Crystal & Case & Theory & Remark & Adsorption energy (in its physisorption well on the way in from above, negative if bound) [eV] \\
\hline
one N2 molecule on free-standing monolayer h-BN with a triangular 16-atom hole (ten B and six N) whose 12 rim atoms are replaced by O & after relaxation the defect differs on its two sides, one called upper & HSE06-D3(BJ) on r2SCAN+rVV10 geometries & r2SCAN+rVV10 missed its lab check on the few such cases measured & -0.115 \\